Calculated properties

With PBE0, we obtain for γ-Si$_{3}$N$_{4}$ in Fd$\bar{3}$m an a-axis length of 7.711 Å. Experiment gives it a = 7.738 Å (spinel-type high-pressure modification).